DFT results

* MnPdO4 in #12, temperature: 300 K: r2SCAN+U+rVV10 ω at 50% κph accumulation 136 cm⁻¹, ω at 90% κph accumulation 259 cm⁻¹